Calculated properties

an isolated slab with 6 metal-atom layers built from bulk ferroelectric Pca21 HfO2 in the (001) orientation (polar axis c, with 1 H2O taken up on each face per 26 Å² cell, faces named by its polarization as cut) was studied in r²SCAN on r²SCAN+rVV10 geometries (remark: not checked against measurements; the film left that phase as it relaxed, and what it became depends on the search), where its slab energy in excess of the bulk crystal and free H2O at 0 K, divided by the total area of both surfaces equals 0.477 J m⁻² and its formation energy relative to monoclinic P21/c bulk and gas-phase H2O at 0 K equals 191.7 meV per cation.

an isolated slab with 6 metal-atom layers built from bulk ferroelectric Pca21 ZrO2 in the (001) orientation (polar axis c, with 1 HCl taken up on each face per 27 Å² cell, faces named by its polarization as cut) was studied in one-shot HSE06 on r²SCAN+rVV10 orbitals and geometries (remark: not checked against measurements; the film left that phase as it relaxed, and what it became depends on the search), where its slab energy in excess of the bulk crystal and free HCl at 0 K, divided by the total area of both surfaces equals 0.214 J m⁻² and its formation energy relative to monoclinic P21/c bulk and gas-phase HCl at 0 K equals 121.8 meV per cation.